Computed values

Cs2RbFeF6 (Fm-3m) was studied in r²SCAN+U (remark: the magnetic order is undecided), where its magnetization M equals 0.00 Bohr magnetons per atom.
Within r²SCAN+rVV10, Ba6PtTi2O11 (Immm) is found to have a magnetization M of 0.00 Bohr magnetons per atom.
Ru2O3F (Amm2) was studied in SCAN, where its magnetization M equals 0.06 Bohr magnetons per atom.
Within r2SCAN, TiWSi4 (P6_422) is found to have a magnetization M of 0.00 Bohr magnetons per atom.
Within r²SCAN+rVV10, WReS3Br (P-1) is found to have a magnetization M of 0.00 Bohr magnetons per atom.
La3S4 (Cmmm) was studied in r2SCAN, where its magnetization M equals 0.00 Bohr magnetons per atom.
PtHfS4 (P-3m1) was studied in r²SCAN+rVV10, where its magnetization M equals 0.00 Bohr magnetons per atom.
GeB3 (Imma) was studied in HSE06, where its magnetization M equals 0.00 Bohr magnetons per atom.